Computed values

At the PBE level, the (111) surface plane of NiSi2 (space group Fm-3m, no. 225) (18.9 Å thick film) shows a vacuum work function of 4.56 eV. In the lab, NiSi2 (Fm-3m) shows a work function of 5.03 eV.
At the PET-OMat-S (machine-learned potential) level, a neutral Se-on-W antisite in NbWSe2Te2 (space group P3m1) (24-atom cell, from the pure elements) (remark: doubtful: it includes the strain energy of another functional's geometry) shows an E_f of 3.44 eV.
At the PW91 level, SnHfZrSr3O9 (space group Amm2, no. 38) shows a volume of 14.3 A^3/atom.
According to r2SCAN+rVV10, the point defect O_N (site 1 of 3) in ordered Hf0.2Zr0.8N (space group C2/m, no. 12) (1 out of 15) (remark: doubtful: it includes the strain energy of another functional's geometry) has a substitutional energy of -1.44 eV.